First-principles data

Task: estimate the r²SCAN result for Ta2S [Pbcm].
Answer: mean interband ε2 from 800 to 2500 nm 30